Computed values

tetragonal Pb2STe (I-42d, No. 122) was studied in r²SCAN, where its theoretical minimum vertical band gap equals 0.800 eV.